Simulation summary

Formula & Symmetry & Method & Result \\
\hline
Mg5Pt3 & I4/mcm, #140 & r²SCAN & average Bader charge of Mg 1.57 e; average Bader charge of Pt -2.62 e \\
ScNiRu2B & P4/mmm & r²SCAN & average Bader charge of Sc 1.62 e; average Bader charge of Ni -0.23 e; average Bader charge of Ru -0.52 e; average Bader charge of B -0.35 e \\